Computed values

compound & theory & remark & result \\
\hline
amorphous As40Te60 & r²SCAN+rVV10 & a learned potential made the glass & harmonic cV at 100 K 0.184 kJ/(kg K); harmonic cV at 150 K 0.208 kJ/(kg K); harmonic cV at 200 K 0.218 kJ/(kg K); harmonic cV at 250 K 0.224 kJ/(kg K); harmonic cV at 300 K 0.227 kJ/(kg K); harmonic cV at 400 K 0.230 kJ/(kg K) \\
amorphous Sb23As9Se68 & a learned potential & - & mass per unit volume 4.903 g/cm3; number density 33.383 atoms/nm³ \\
amorphous Si0.42La0.35Al0.23O1.374N0.224 & DFT-HSE06 & a learned potential made the glass & theoretical gap with tail states 4.428 eV \\
amorphous Si91Zr9 oxynitride with 50% N & r²SCAN+rVV10 & a learned potential made the glass & high-frequency dielectric constant ε∞ 3.32; static permittivity εs 7.33 \\